Task: estimate the r2SCAN meta-GGA result for Ga3AlAs2Bi2 in P3m1 (remark: doubtful: two programs disagree under PBEsol; metallic, and in good metals electrons carry most of the heat; the lattice part leaves out scattering by electrons, so may be too high).
Answer: directionally averaged lattice thermal conductivity κL at 300 K 8.845 W/(m K), κL (⊥ c, 300 K) 10.51 W/(m K), lattice thermal conductivity κL along c at 300 K 5.509 W/(m K) and average lattice thermal conductivity of the isotopically pure crystal at 300 K 8.895 W/(m K)